First-principles data

We ran r²SCAN on coesite (SiO2) in C2/c and found that its electronic permittivity by r2SCAN is 2.54. Experimentally, SiO2 (amorphous) has an electronic permittivity of 2.25.

We ran r²SCAN on the zeta-Cu10Sn3(10-10) surface in P63/m and found that its surface energy is 1.0 J/m².

When Nb2C in P-3m1 is calculated with r²SCAN, the volume is 14 Å³ per atom.

When Sc6ZnTe2 in Pnma is calculated with r²SCAN+rVV10, the formation energy is -0.7 eV per atom.

We ran r²SCAN on GdMgGa in P-62m and found that its density is 6.06 g/cm³, its energy above competing phases is -55 meV/atom, its cohesive energy is 3.39 eV/atom and its states at Fermi level is 0.12 per eV per atom.

When the Sc3MgRu2(001) surface in P4/mmm is calculated with r²SCAN, the surface energy is 0.8 J/m².

We ran r²SCAN+rVV10 on BaPtSn3 in I4mm and found that its formation energy is -0.8 eV per atom.

We ran HSE on Hg4SiS6 in Cc and found that its calculated band gap is 1.3 eV.